First-principles data

Q: What does r²SCAN+rVV10 give for anatase TiO2 with 4 Sb for Ti and 1 Ti vacancy in 12 formula units (lowest arrangement found, stress-free, space group P1) (remark: not checked against measurements)?
A: The shortest lattice constant is 3.848 Å, the middle lattice constant is 3.860 Å, the longest lattice constant is 9.582 Å, the volume per formula unit is 35.58 Å³ and the largest displacement from an ideal site is 0.30 Å.

Q: What does r²SCAN+rVV10 give for TiO₂ (anatase, 16 f.u.) with Ti partially replaced by 3 Sb and 1 Li (lowest arrangement found, stress-free, space group C2) (remark: not checked against measurements)?
A: The shortest lattice constant is 3.808 Å, the middle lattice constant is 3.808 Å, the longest lattice constant is 9.637 Å, the volume per formula unit is 34.94 Å³ and the largest displacement from an ideal site is 0.20 Å.

Q: What does r²SCAN+rVV10 give for brookite TiO₂ with 2 In substituting for Ti and 1 O vacancy per 16 formula units (lowest arrangement found, stress-free, space group P1) (remark: not checked against measurements; the brookite cell's phonons weren't tested)?
A: The shortest lattice constant is 5.191 Å, the middle lattice constant is 5.501 Å, the longest lattice constant is 9.296 Å, the volume per formula unit is 33.18 Å³ and the largest displacement from an ideal site is 0.47 Å.